Calculated properties

| Crystal | Symmetry | System | Functional | Result |
|---|---|---|---|---|
| Mg2Pd2Al(001) | I4/mmm | sites: 2 | the study of adsorption in the RPA (on RPBE's orbitals and structures) | energy of H on one atom less that at its best other site, in the RPA 0.25 eV; energy of CO on one atom less that at its best other site, in the RPA -0.28 eV |
| Mg10Ni5Sc4O21 | C2/c | - | r2SCAN+U | bulk modulus 170 GPa |
| MgCo2Al6O12 | I41/amd | - | r2SCAN+U+rVV10 | bulk modulus 211 GPa |
| Sc3In2N2 | R-3m | - | r²SCAN | formation energy -1.36 eV per atom |
| Mg5FeGeO8 | Immm | - | HSE06 | net magnetic moment 0.00 μB per atom |
| Ni8IrAl8Si2 | R3m | interstitial He | r²SCAN | binding energy of one added He atom -1.53 eV; volume that one added He atom takes up 3.3 Å³; change of the cell's net moment with one He atom added 0.00 μB |
| HgMo2Te4 | P-6m2 | - | r2SCAN+rVV10 | volume 26.4 Å³ per atom |
| Ca5Y2O8 | C2/m | - | r²SCAN | shear modulus 71 GPa; Young's modulus 175 GPa |